Simulation summary

crystal, space group, case, functional, remark, result
stack of two α-In₂Se₃-type Al₂Se₃ quintuple layers in the AbBcA BaCcB configuration with their tetrahedrally coordinated sides at the outer surfaces, -, "bottom-up stacking notation, uppercase anions", r2SCAN+rVV10, not checked against measurements, valence-band maximum (VBM) aligned to the vacuum above the slab (at a fraction 0.24 of the Γ→M line) -4.876 eV; VBM weight on layer 1 from the bottom 59 %; VBM weight on layer 2 from the bottom 41 %; conduction band minimum at M relative to the top vacuum level -2.921 eV; layer 1 contribution to the CBM (layers counted from the bottom) 27 %; layer 2 contribution to the CBM (layers counted from the bottom) 73 %
HCOOH* → CHOH* + O* on Mo(321) precovered with 9.0 CO/nm², -, surface cell area 1.11 nm², RPBE//rev-vdW-DF2, "the layer has a lower arrangement that the search missed; the barrier may be too high, as the path starts above the reactants' lowest state; the layer rearranges into a higher form than its reference, and a lower one may exist; the search may have missed a lower arrangement of the layer; any barrier to entering the layer is left out", "E_a,app (from the gas-phase reactant) 0.26 eV"
"Gd-doped layered hexagonal GaN (33.3% of cation sites, layers held flat)", -, "epitaxially strained to the (0001) plane of the wurtzite phase at +1% biaxial strain, single Ga₃₂Gd₁₆N₄₈ SQS", r2SCAN, not checked against measurements, energy relative to the wurtzite film 311.9 meV per formula unit
α-quartz SiO₂, -, "defect pair of an Al atom occupying a Si lattice site and a Ge atom occupying a Si lattice site, μ_tot(q = 0) = 1 μB, μ_tot(q = -1) = 0 μB", HSE06, such energies were too low in their lab check, "photon energy of vertical emission on electron capture at charge 0, if radiative 5.16 eV; vertical optical ionization energy, electron to the conduction band, initial charge state -1 7.27 eV; vertical emission energy for radiative capture of a hole by the defect in charge state -1 0.55 eV; vertical photoionization energy for hole emission from charge state 0 2.67 eV"
cubic InP, F4̄3m, "In antisite on the P site, μ_tot(q = +1) = 3 μB, μ_tot(q = 0) = 2 μB", HSE06, -, ΔQ (+1/0) 3.17 amu^½ Å; largest atomic displacement between the +1 and 0 charge states 0.12 Å
"OH-containing amorphous SiO₂ (OH/Si molar ratio 1/6, cell composition Si₃₆O₇₅H₆)", -, "reaction Si-OH + H2S → Si-SH + H2O of one molecule with one Si-OH bond, at one 1.61 Å bond picked as typical, with the attacked Si bonded to 4 O, and the leaving O to 1 H and 1 Si at an angle of 117° to the bond, at the transition state", r2SCAN+rVV10, the glass is a bond-switching model; the highest of 2 saddles; a higher saddle may lie on the way, imaginary frequency (rest of the glass fixed) 55 cm-1; separation between the Si under attack and the departing O 2.24 Å; interatomic distance from the attacked Si center to the S of the reacting molecule 2.17 Å; separation between the incoming molecule's S and the transferred H 2.36 Å; internuclear distance r from the migrating H to the leaving-group O 0.97 Å
reaction Co(Me-amd)2* → Co(CH3NC(CH2)NCH3)(Me-amd)* + H* on Si-terminated CoSi2(111) precovered with 5.4 CH3 per nm², -, "1.49 nm² cell, Me-amd: N,N'-dimethylacetamidinate", RPBE//rev-vdW-DF2, "the surface itself rearranges; an adsorbed state may be short-lived; the reactant is unbound in this method, so this means little", activation energy (E_a) relative to the adsorbed reactant state 1.59 eV
monoclinic Ga₂O₃, -, "defect pair of a Li atom occupying a Ga lattice site and a S atom occupying an O lattice site, charge +1, spin 1/2, on the Ga site with 4 O at a mean 1.84 Å and the O site with 3 Ga at a mean 1.91 Å, about C1 symmetry, nucleus: Ga with 5 O at 1.93 to 2.07 Å and 1 S at 2.38 Å, 2.38 Å from the atom with the most spin", DD-PBE0 on HSE06 geometries, this charge is never the stable one; the isotropic part lacks core polarization, isotropic hyperfine parameter a(⁶⁹Ga) -52.7 MHz; anisotropic part (A∥ − a_iso)/2 of the ⁶⁹Ga hyperfine interaction -1.26 MHz
"aqueous SiF₃-OSi(OH)₃ + OH⁻ reaction (Si–O cleavage, SiO₂ cluster model)", -, "6 additional explicit H₂O, etchant at 1 mol L⁻¹, associative reaction path", PBE0-D3(BJ)/SMD//B3LYP-D4, this method missed its lab check, "Gibbs energy of activation at 25 °C taken as the largest increase from the reactants or any preceding minimum 58.6 kJ mol⁻¹; log₁₀(k_TST/s⁻¹) per bond (25 °C, [etchant] = 1 M) 2.5"
the reaction SiH3CH3* → SiH2CH3* + H* on Si-terminated NbSi2(10-12) precovered with 16.3 F per nm², -, 1.53 nm² cell, harmonic transition-state theory on optB88-vdW//rev-vdW-DF2, "the same calculation in rev-vdW-DF2 missed its lab check on clean surfaces' barriers; the surface itself rearranges; it may split as it lands; the layer has a lower arrangement that the search missed; the layer rearranges into a higher form than its reference, and a lower one may exist; may include a further rebuilding of the surface", log10 of the rate constant of the forward reaction in s⁻¹ at 200 °C -6.0; log10 of the rate constant of the forward reaction in s⁻¹ at 300 °C -3.0; log10 of the rate constant of the forward reaction in s⁻¹ at 400 °C -0.8
amorphous HfO2 on amorphous InGaZn4O7, -, Zn atom (bonded to 4 O at 1.88 to 2.02 Å; 5.0 Å from the defect's centre; 6.9 Å into the amorphous InGaZn4O7 from the other interface) at N on O's site with added H (charge +6; 4.0 Å into the amorphous InGaZn4O7 from the interface) in a stack, PBEsol ΔSCF on HSE06 geometries, atoms' shifts narrowly missed their lab check; one small model of the interface; includes a wider rearrangement of the stack; an unsure alignment; atoms move off their sites, "Zn 2p CLS vs. the same atom with the defect absent 0.10 eV; initial-state component of the Zn 2p CLS vs. the same atom in the defect-free cell 0.26 eV; Zn 2p ΔBE, final-state part (with defect minus without, same atom) -0.16 eV"
trigonal YOF, -, Sc atom occupying an Y lattice site, r2SCAN, "may be far off, from a poor partition", "net atomic charge of Sc from Bader analysis, defect charge state 0 2.13 e; net atomic charge of Sc from Bader analysis, defect charge state -1 1.86 e; net atomic charge of Sc from Bader analysis, defect charge state -2 2.09 e"
Ru substituting for Si at the (211) twin boundary in C11b WSi₂, -, solute coverage of one atom per 0.85 nm², r2SCAN, not checked against measurements; the solute relaxes over 1 Å off that site, "E_seg at the most stable segregation site, relative to a substitutional site in bulk WSi₂ (negative if bound) -2.80 eV"
bare monoclinic ZrO2(-111), -, "C atom (in C12H29N3Ta; bonded to 3 H and C; C-C 1.52 Å; one of 6 alike) of reacted Ta(NtBu)(NEt2)3 (split into C12H29N3Ta (on O and Zr) and C4H10N (on Zr)), coverage 0.56 per nm²", HSE06 ΔSCF on r2SCAN+rVV10 geometries, not checked against measurements; other products may be lower, "core-level C 1s binding-energy shift (relative to C bonded to 3 H and C in gaseous Ta(NtBu)(NEt2)3, a mean over 9 such atoms) 0.49 eV"
SiO₂/Si(001) stack (structure 3), -, "Si vacancy with added 4 H (charge 0; 3.4 Å into the Si from the interface; nearest its centre are H at 1.1 Å, H at 1.2 Å and H at 1.2 Å) in a stack", PBEsol on HSE06 geometries, atoms' shifts narrowly missed their lab check; one small model of the interface, initial-state Si 2p XPS shift produced by the defect at a single atomic site 4.4 Å from its center 0.03 eV; initial-state O 1s XPS shift produced by the defect at a single atomic site 4.5 Å from its center 0.01 eV
"C54-TiSi₂(001), restructured from the clean surface, after adsorbing 7.7 N per nm²", -, 1.57 nm² surface cell, RPBE//r2SCAN+rVV10, "a rebuilt layer, which a real surface needn't reach", Φ 4.46 eV; work function change relative to the unmodified surface 0.16 eV
reaction CH₃F* → CH₃* + F* on Si-terminated ZrSi₂(021) (axes c < a < b), -, -, rev-vdW-DF2, not checked against measurements, reaction energy with each species adsorbed separately -2.65 eV
"aqueous TaO(OH)₂-OTaO(OH)₂ + HCl reaction (Ta–O cleavage, Ta₂O₅ cluster model)", -, "3 more waters included explicitly, 1 mol dm⁻³ etchant with its components already associated, metal first takes up the new ligand", ωB97M-V/C-PCM//B3LYP-D4, "this method missed its lab check; rough, as its top isn't a saddle; the metal has fewer neighbors than in many solids, so may react far more easily than its film; the metal may hold too few waters; ωB97M-V's barriers on metals are below measured ones; forms with a further bridge, which can be much lower, were left out", Gibbs free energy of activation ΔG‡ at 25 °C for the greatest climb from the reactants or any previously reached minimum (whether or not on the path) 94.6 kJ mol⁻¹; per-bond log10 TST rate (rate in s⁻¹) for 1 M preassociated etchant at T = 25 °C -3.8
wurtzite GaN, P6₃mc, "defect pair of a Mn atom occupying a Ga lattice site and a Sc atom occupying a Ga lattice site, charge 0, spin 2, about Cs symmetry, nucleus: Sc with 4 N at 2.05 to 2.09 Å, part of the defect, 3.17 Å from the atom with the most spin", DD-PBE0 on HSE06 geometries, -, site spin magnetisation (Voronoi-cell integration) 0.008 electrons
low-density amorphous InGaZnO₄ (5.53 g/cm³), -, O atom (of those within 4 Å) whose 1s level changes most at an O vacancy (charge 0), LAK ΔSCF on r2SCAN geometries, not checked against measurements; a learned potential made the glass; some sites may ionize in a larger cell; some sites include a lasting rearrangement of the glass, "O 1s BE shift vs. the defect-free film's O mean (average of 32 sites) -0.10 eV; O 1s core-level binding energy shift relative to the O average in the defect-free film (minimum over 32 sites) -1.14 eV; maximum ΔE_B(O 1s) over 32 sites, referenced to the mean for O in the defect-free film 1.24 eV; O 1s ΔBE spread (1σ over 32 sites) 0.56 eV; mean O 1s binding-energy shift of the 5 sites coordinated by 2 In and 1 Ga, referenced to the mean for O in the defect-free film -0.19 eV"
CH₂NH₂* → CHNH₂* + H* on Pt(111), -, -, r2SCAN+rVV10//rev-vdW-DF2, not checked against measurements, reaction energy with each species adsorbed separately -0.12 eV
a-In₂O₃, -, "O atom (bonded to 3 In; 3.61 Å from the defect) at interstitial H (charge -1; as a hydroxyl; nearest metals In at 2.6 Å, In at 2.7 Å, In at 2.8 Å, In at 3.5 Å and In at 3.6 Å)", r2SCAN, "not checked against measurements; a learned potential made the glass; the structure isn't a minimum in HSE06; it may ionize in a larger cell; metals trap two of the electrons, and in HSE06 such forms are almost never as stable as charge +1; includes a lasting rearrangement of the glass; without the cell's charged background, about 0.2 eV higher per unit of positive charge; with the core hole its sign may differ", O 1s XPS binding energy shift (initial-state approximation) referenced to the mean of all O sites in the defect-free film -0.29 eV; initial-state oxygen 1s core-electron binding energy minus that of the same atom without the defect 0.01 eV
the reaction Ru(CH3NC(CH3)NCH2)(Me-amd)(CO)2* → Ru(Me-amd)(CO)2* + CH3NC(CH3)NCH2* on Ru(0001), -, "Me-amd: N,N'-dimethylacetamidinate", harmonic transition-state theory on optB88-vdW//rev-vdW-DF2, "the same calculation in rev-vdW-DF2 missed its lab check on barriers; a ligand is bound by another atom than usual; the barrier may be far too high, as the path may not begin at the reactant's lowest pose; no saddle, as the path falls straight to the products", "common logarithm of the rate constant of the back reaction in s⁻¹ per site, at 300 °C and unit coverages 4.2"
wurtzite Al0.67Sc0.33N with Mg on 8.33% of the cation sites and Si on 8.33% of the cation sites, -, "stress-free, one quasi-random Al24Sc16Si4Mg4N48 cell, uniform polarization reversal through the layered hexagonal structure", r2SCAN+rVV10, this method missed its lab check; real films switch at far lower fields, "E_c (intrinsic, max. path slope, forward) 11.4 MV/cm; theoretical intrinsic coercivity from the steepest slope of the polarization-reversal path, backward 12.5 MV/cm"
4H-SiC, P6₃mc, "defect pair of a Mg atom occupying a Si lattice site and a Mg atom occupying a Si lattice site, 4H polytype, charge +1, spin 5/2, on the hexagonal site of Si and the quasi-cubic site of Si, about Cs symmetry, nucleus: C with 3 Si at 1.84 to 1.85 Å and 1 Mg at 2.11 Å, 3.26 Å from the atom with the most spin", DD-PBE0 on HSE06 geometries, -, isotropic HFCC for ¹³C 6.33 MHz; anisotropic ¹³C HFC A_aniso (A∥ = A_iso + 2A_aniso) 5.40 MHz; site spin magnetisation (Voronoi-cell integration) 0.303 electrons
amorphous La2Si2O7, -, "one H2O molecule, at one cell's lowest site, centred 2.52 Å from the nearest atom of the undisturbed glass, closest contact H to O 1.66 Å", rev-vdW-DF2 on r2SCAN+rVV10 geometries, "not checked against measurements; a learned potential made the glass; for the intact gas, which may also react with the glass", "gas insertion energy E_ins (w.r.t. the free gas, negative for binding) -0.92 eV"
AlAs (F-43m) with Be on 1.56% of the Al sites (3.4×10²⁰ cm⁻³), -, "periodic array of neutral dopants, at the undoped r2SCAN lattice, no spin-orbit coupling", TASK on r2SCAN geometries, the same calculation in HSE06 missed its lab check, calculated change in E_g on adding as many holes to the undoped host in jellium 0.014 eV; hole optical mass in the jellium-doped pure host at equal carrier density 0.540 m0; bare plasma frequency ω_p of the pristine host at equal hole density in a uniform neutralising background 0.934 eV
amorphous gallium-zinc oxide (2:1 Ga:Zn), -, "Ga atom (neighbours O at 1.88, 1.92, 1.99 and 2.00 Å; nearest metal Ga at 2.91 Å; 1.65 Å from the defect) with the most spin in its sphere at an O vacancy (charge +1; the missing O was bonded to 2 Ga and 1 Zn; nearest metals Ga at 1.6 Å, Zn at 1.8 Å, Ga at 3.1 Å, Zn at 3.3 Å and Ga at 3.5 Å)", r2SCAN, a learned potential made the glass; this form is never the stable one in HSE06, s-orbital spin population in the atom's PAW sphere 0.114 electrons; p-orbital spin population in the atom's PAW sphere 0.082 electrons; d contribution to the atomic spin moment inside the PAW sphere 0.007 electrons
Al-O bond cleavage of cluster Al(OH)₂(H₂O)-OAl(OH)₂(H₂O) (modelling Al₂O₃) by aqueous oxalic acid, -, "3 additional explicit waters, etchant concentration 1 mol/L, via initial coordination of the entering group to the metal", PBE0-D3(BJ)/SMD//B3LYP-D4, "this method missed its lab check; includes the metal's uptake of water; the metal may hold too few waters; forms with a further bridge, which can be much lower, were left out", "complexation free energy at 25 °C (reactant complex minus separated reactants) -48.9 kJ mol⁻¹; Gibbs free energy change at 25 °C from the separated reactants to transition state 1 (Al-O bond-forming step) -9.4 kJ mol⁻¹; ΔG(INT1) at 25 °C relative to separated reactants (scissile bond intact, incoming non-water ligand coordinated to the metal) -53.0 kJ mol⁻¹; Gibbs free energy change ΔG on going from the separated reactants to the second TS (Al–O bond formation) at 25 °C -30.9 kJ mol⁻¹"
tetragonal Ru₂Al₃, I4/mmm, "Sb diffusion via vacancies, substituting for Al, as a complex with a vacant Al site", r2SCAN, not checked against measurements; an upper bound; activation energies built on it missed their lab check, "in-plane migration barrier, (001) plane 1.77 eV; upper bound on the 3D migration barrier 4.11 eV; peak energy of the highest impurity–vacancy exchange step, measured from the most strongly bound impurity–vacancy pair 1.49 eV"
amorphous indium-zinc oxide (1:5 In:Zn), -, "O atom (neighbours Zn at 1.94 Å (which has 4 O), Zn at 1.95 Å (4 O), Zn at 2.02 Å (4 O), In at 2.23 Å (6 O); 3.99 Å from the defect) at an O vacancy (charge 0; the missing O was bonded to 2 In and 2 Zn; nearest metals In at 1.2 Å, Zn at 2.0 Å, In at 2.5 Å, Zn at 2.7 Å and Zn at 3.6 Å)", LAK with a full core hole on r2SCAN geometries, such values missed their lab check; a learned potential made the glass, O K-edge XAS onset shift vs. the same atom in the defect-free structure -0.07 eV; change in oxygen K-edge X-ray absorption centroid energy from that of the same atom without the defect 0.23 eV
hydroxylated α-Al₂O₃(0001) surface bearing 15.3 bridging OH per nm², -, "reaction O-ZrCl3* + H2O → O-ZrCl2(OH)* + HCl (co-reactant's ligand exchange; following O-H* + ZrCl4 → O-ZrCl3* + HCl; the grafted Zr is bonded to one O and two OH of the surface), 1.37 nm² supercell", transition-state theory on r2SCAN+rVV10, this method missed its lab check on barriers; the products lie above the transition state, log10(k_f/s⁻¹) at 300 °C starting from the adsorbed pre-reaction complex 7.6; log10(k_f/s⁻¹) at 400 °C starting from the adsorbed pre-reaction complex 8.5